Simulation summary

HSE06 predicts that MgNa<sub>2</sub>SiTe<sub>4</sub> [Pc, No. 7] has an atomic volume of 35.7 A^3/atom.
HSE06 with spin-orbit coupling where it matters, at 300 K predicts that Cl<sub>3</sub>GeTl [P2<sub>1</sub>2<sub>1</sub>2<sub>1</sub>, No. 19] has a HSE06 density-of-states hole mass m<sub>dh</sub> of 1.62 m0.
r2SCAN+rVV10 gives HfVO4F [P4/n] a theoretical density of 5.56 g cm⁻³, a decomposition energy ΔE<sub>d</sub> (compound minus competing phases) of 13 meV atom⁻¹ and a cohesive energy of the solid of 6.63 eV/atom.
r2SCAN+U predicts that Mn<sub>5</sub>O<sub>8</sub> [P4<sub>3</sub>32, No. 212] has a total magnetic moment per atom of 0.69 Bohr magnetons per atom.
r2SCAN gives the (001) surface of Au<sub>2</sub>PdZr [Pmmn, No. 59] a workfunction of 4.52 eV.
r2SCAN gives Al<sub>12</sub>O<sub>17</sub> [P6<sub>3</sub>/mmc, No. 194] a modulus of rigidity of 79 GPa and an elastic modulus (E) of 205 GPa.
r2SCAN gives MnFe5Co6 [Immm] a theoretical density of 8.27 g cm⁻³, a decomposition energy ΔE<sub>d</sub> (compound minus competing phases) of -5 meV atom⁻¹, a cohesive energy of the solid of 4.81 eV/atom and a total density of states (TDOS) at E<sub>F</sub> of 0.18 per eV per atom.
r2SCAN+rVV10 gives O<sub>8</sub>Pr<sub>7</sub>Te<sub>2</sub> [I4mm, No. 107] (remark: 4f moments left out; the magnetic order is undecided) a total magnetic moment per atom of 0.04 Bohr magnetons per atom.
r2SCAN gives Al<sub>6</sub>Ca<sub>4</sub>Mg<sub>49</sub> [P321, No. 150] a calculated E<sub>gap</sub> of 0.00 eV.
r2SCAN+U predicts that Sr2GaCrO6 [Fm-3m] has a modulus of rigidity of 80 GPa and an elastic modulus (E) of 208 GPa.
r2SCAN predicts that aluminum orthovanadate [C2/m, No. 12] has a total magnetic moment per atom of 0.00 Bohr magnetons per atom.
r2SCAN+rVV10 predicts that CaO<sub>3</sub>Sn<sub>2</sub> [Pnma, No. 62] has an E<sub>form</sub> of -2.04 eV/atom.
PBEsol predicts that La<sub>2</sub>N<sub>8</sub>Ta<sub>3</sub>Ti [Cm, No. 8] has an incompressibility of 235 GPa.
r2SCAN+U predicts that the (0001) surface of GeNiO<sub>6</sub>Te [P312, No. 149] has an E<sub>ad</sub> for OH adsorption of 1.40 eV.
r2SCAN predicts that the (130) surface of As<sub>5</sub>B<sub>4</sub>Ga [I-4, No. 82] has a γ<sub>surf</sub> of 1.23 J m⁻².
r2SCAN+rVV10 gives RbS<sub>32</sub>Sc<sub>13</sub>Ti<sub>6</sub> [P2/m, No. 10] a theoretical density of 2.84 g cm⁻³, a decomposition energy ΔE<sub>d</sub> (compound minus competing phases) of 41 meV atom⁻¹ and a cohesive energy of the solid of 5.45 eV/atom.
r2SCANh predicts that BiO<sub>40</sub>Ta<sub>7</sub>TcV<sub>7</sub> [Cm, No. 8] has an atomic volume of 16.2 A^3/atom.
r2SCAN+rVV10 gives Sc2GeS4 [P21/m] an atomic volume of 21.2 A^3/atom.
HSE06 gives AlIn<sub>2</sub>P<sub>3</sub> [Cc, No. 9] an atomic volume of 23.8 A^3/atom.
r2SCAN gives AsHf<sub>2</sub>Si<sub>3</sub> [Cmcm, No. 63] a total magnetic moment per atom of 0.00 Bohr magnetons per atom.
r2SCAN+D4 predicts that LuScC [R3m] (remark: the magnetic order is undecided) has a site magnetic moment (max.) of 0.03 μB, a magnetisation μ<sub>0M</sub> of 0.04 T and a magnitude of the spin polarization at the Fermi level of 29 %.
HSE06 gives thorium molybdate [P4/mcc, No. 124] a calculated minimum direct energy gap of 5.09 eV and a calculated energy gap including spin-orbit interaction of 4.97 eV.
a fit to the RPA's screening (on r2SCAN's bands) gives scandium aluminate [R-3, No. 148] an inverse screening length of 1.48 Å⁻¹.
r2SCAN+rVV10 gives Ag<sub>2</sub>AsCuO<sub>4</sub> [P1, No. 1] an incompressibility of 82 GPa.